DFT results

We ran ωB97M(2) with measured sublimation enthalpies on the reaction Rh(C2H4)2Cp(g) + 9/2 N2H4(g) → Rh(s) + 9 HCN(g) + 11 H2(g) (remark: the same calculation in ωB97M-V missed its lab check) and found that its ΔHr at 298 K is 6.13 eV.

When the reaction MoOCl4(g) + 4 SiHCl3(g) + 3 H2(g) → MoSi2(s) + SiCl4(g) + SiCl3OH(g) + 9 HCl(g) is calculated with CCSD(T) with measured sublimation enthalpies and rev-vdW-DF2's formation energy of the solid, the ΔHr at 298 K is 0.18 eV.

We ran CCSD(T) with measured sublimation enthalpies and rev-vdW-DF2's formation energy of the solid on the reaction Nb(CH3)3Cl2(g) + 3 SiH4(g) → NbSi2(s) + SiCl2(g) + 9/2 H2(g) + 3 CH4(g) and found that its ΔHr at 298 K is -3.94 eV.

When the reaction RuCp2(g) + SiCl4(g) + 7 H2(g) → RuSi(s) + 5 C2H4(g) + 4 HCl(g) is calculated with CCSD(T) with measured sublimation enthalpies and rev-vdW-DF2's formation energy of the solid, the ΔHr at 298 K is 2.00 eV.

We ran ωB97M(2) with measured sublimation enthalpies on the reaction RuCp2(g) + 15 H2(g) → Ru(s) + 10 CH4(g) (remark: the same calculation in ωB97M-V missed its lab check) and found that its ΔHr at 298 K is -10.16 eV.

When the reaction 1/2 [CoCl2]2(g) + 8 SiH2Cl2(g) → CoSi2(s) + 6 SiHCl3(g) + 5 H2(g) is calculated with ωB97M(2) with measured sublimation enthalpies and rev-vdW-DF2's formation energy of the solid (remark: the same calculation in ωB97M-V missed its lab check), the ΔHr at 298 K is -3.74 eV.

We ran ωB97M(2) with measured sublimation enthalpies on the reaction 2 MoOF4(g) + B2H6(g) → Mo(s) + MoO2F2(g) + 2 BF3(g) + 3 H2(g) (remark: the same calculation in ωB97M-V missed its lab check) and found that its ΔHr at 298 K is -6.01 eV.

When the reaction 2 RuCp2(g) + 6 SiH3Cl(g) → Ru2Si3(s) + 3 SiCl2(g) + 10 C2H2(g) + 9 H2(g) is calculated with ωB97M-V with measured sublimation enthalpies and rev-vdW-DF2's formation energy of the solid (remark: this method missed its lab check), the ΔHr at 298 K is 19.95 eV.

We ran ωB97M(2) with measured sublimation enthalpies and rev-vdW-DF2's formation energy of the solid on the reaction 2 Ni(dmap)2(g) + 2 Si2Cl6(g) → Ni2Si(s) + 4 CH3N(CH3)CH2C(CH3)O(g) + 3 SiCl4(g) + 2 H2(g) (dmap: 1-dimethylamino-2-propoxide) (remark: the same calculation in ωB97M-V missed its lab check) and found that its ΔHr at 298 K is 1.19 eV.

We ran CCSD(T) with measured sublimation enthalpies and rev-vdW-DF2's formation energy of the solid on the reaction Ru(tmm)(CO)3(g) + 6 Al(C2H5)3(g) → RuAl6(s) + CH3C(CH2)CH3(g) + 10 C2H4(g) + 8 C2H6(g) + 3 CO(g) (tmm: trimethylenemethane) and found that its ΔHr at 298 K is 0.43 eV.

We ran CCSD(T) with measured sublimation enthalpies and rev-vdW-DF2's formation energy of the solid on the reaction Ti(N(CH3)2)2Cl2(g) + 13 AlH(CH3)2(g) → Al3Ti(s) + 2 Al(N(CH3)2)(CH3)2(g) + 6 Al(CH3)3(g) + 2 Al(CH3)2Cl(g) + 13/2 H2(g) and found that its ΔHr at 298 K is -7.09 eV.

We ran ωB97M-V with measured sublimation enthalpies and rev-vdW-DF2's formation energy of the solid on the reaction Ni(dmap)2(g) + 3 SiH2Cl2(g) → NiSi2(s) + CH3N(CH3)CH2C(CH3)O(g) + CH3NCH2(g) + SiCl2(g) + 3/2 C2H2(g) + 5/2 H2(g) + 4 HCl(g) + H2O(g) (dmap: 1-dimethylamino-2-propoxide) (remark: this method missed its lab check) and found that its ΔHr at 298 K is 7.96 eV.

When the reaction RuH2(PF3)4(g) + 1/2 [AlCl3]2(g) + 1/2 H2(g) → RuAl(s) + 4 PF3(g) + 3 HCl(g) is calculated with ωB97M(2) with measured sublimation enthalpies and rev-vdW-DF2's formation energy of the solid (remark: the same calculation in ωB97M-V missed its lab check), the ΔHr at 298 K is 5.09 eV.

When the reaction PtF6(g) + 5/2 SiH2Cl2(g) → PtSi(s) + 3/2 SiF4(g) + 5 HCl(g) is calculated with ωB97M(2) with measured sublimation enthalpies and rev-vdW-DF2's formation energy of the solid (remark: the same calculation in ωB97M-V missed its lab check), the ΔHr at 298 K is -16.36 eV.

When the reaction Co(Me-amd)2(g) + Al(C2H5)3(g) → CoAl(s) + 2 CH3CN(g) + 4 C2H4(g) + 2 HCN(g) + 9/2 H2(g) (Me-amd: N,N'-dimethylacetamidinate) is calculated with ωB97M-V with measured sublimation enthalpies and rev-vdW-DF2's formation energy of the solid (remark: this method missed its lab check), the ΔHr at 298 K is 4.98 eV.

When the reaction Ni(iPr-dad)2(g) + SiH3CH3(g) → NiSi(s) + 11/3 CH3CCH(g) + 2 CH3CN(g) + 2 HCN(g) + 23/3 H2(g) (iPr-dad: 1,4-diisopropyl-1,4-diazabutadiene) is calculated with ωB97M-V with measured sublimation enthalpies and rev-vdW-DF2's formation energy of the solid (remark: this method missed its lab check), the ΔHr at 298 K is 11.01 eV.